[r2SCAN+rVV10] monoclinic W2NbMoGe2Si6 in #6, +2% biaxial strain in the (001) plane: electronic DOS in a window of about ±0.4 eV centered on the Fermi energy = 0.223 states/eV per atom
[PBE+D3(BJ)] monoclinic ZrPtS4 in #12: direction-averaged hole mass m_h (harmonic mean) = 0.593 m_0, arithmetic mean of the Voigt and Reuss shear moduli = 17.11 GPa, E_VRH = 44.43 GPa, highest Γ-point phonon frequency of the simulation cell = 341.4 cm⁻¹, total energy with respect to the P2/m-ordered phase = -14.89 meV atom⁻¹, ν_VRH = 0.298